Simulation summary

Ni4SnSb12 (Im-3)
functional: r2SCAN
net magnetic moment: 0.0 μB per atom

Sr7In3O2 (Cmmm)
functional: r2SCAN
remark: the magnetic order is undecided
net magnetic moment: 0.0 μB per atom

LuOs2Al10 (Cmcm)
functional: r2SCAN
net magnetic moment: 0.0 μB per atom

Nb2PdSe6 (C2/m)
functional: r2SCAN+rVV10
net magnetic moment: 0.0 μB per atom

Pt8Au (P-3m1)
functional: r2SCAN+rVV10
remark: the magnetic order is undecided
net magnetic moment: 0.2 μB per atom

HgGeTe (Imm2)
functional: r2SCAN+rVV10
net magnetic moment: 0.0 μB per atom

ZrIrSn (P-62m)
functional: r2SCAN
net magnetic moment: 0.0 μB per atom

HfGa2-type TiAl2
functional: r2SCAN
net magnetic moment: 0.0 μB per atom

Rh13Pt3 (Amm2)
functional: PBEsol
net magnetic moment: 0.0 μB per atom

RbCrSnS4 (Pm)
functional: r2SCAN+rVV10
net magnetic moment: 0.0 μB per atom

Ag4TeSe2 (C2/m)
functional: r2SCAN
net magnetic moment: 0.0 μB per atom

Zn5Se4S (I-4)
functional: r2SCAN+rVV10
net magnetic moment: 0.0 μB per atom